[HSE06-D3(BJ)//r2SCAN+rVV10 with a ωB97M-V cluster correction] α-cristobalite SiO2(101) with 4.9 Si-CH3 per nm², etch step (*O)3Si(CH3) + HF(g) + H2O(g) → (*O)2SiF(CH3) + *OH + H2O(g) (HF breaking the Si-O back bond, with H2O as the proton's relay), 1.63 nm² cell (remark: r2SCAN+rVV10 missed its lab check on barriers; a better way to the gas may need less): overall activation energy (maximum energy rise from any state to any later state, desorption included) = 1.41 eV
[r2SCAN+rVV10 on rescaled rev-vdW-DF2 geometries] F migration toward the interior of Ti5Si3 at its Si/Ti-terminated (0001) facet, 2.1 F atoms/nm², from its most stable site up to 2.15 Å deep to that 2.15 to 4.3 Å deep (remark: not checked against measurements; the slab may have a lower magnetic state; not fully relaxed): overall energy barrier without zero-point correction = 1.78 eV